Computed values

With DFT (r2SCAN), we obtain for an O atom (bonded to 1 In, 1 Ga and 2 Zn; 2.64 Å from the defect) at an O vacancy holding one H (charge -1; as H on metal; the missing O was bonded to 2 In and 1 Zn; nearest metals Zn at 1.4 Å, Ga at 1.5 Å, In at 2.4 Å, Zn at 2.9 Å and Zn at 3.5 Å) in amorphous InGaZnO4 cooled from the melt at 3 K/ps (remark: such values missed their lab check; a learned potential made the glass; metals trap two of the electrons, and in HSE06 such forms are almost never as stable as charge +1) a ¹⁷O quadrupole coupling C_Q (eQV_zz/h) of 2.45 MHz and an EFG tensor asymmetry of 0.80.